Calculated properties

When Y<sub>2</sub>InC (space group R-3m) is calculated with HSE06, the calculated energy gap is 0.00 eV. We ran PBEsol+D3(BJ) on CdZn<sub>3</sub>SeTe<sub>3</sub> (space group Amm2) (remark: doubtful) and found that its static dielectric constant κ is 11.0.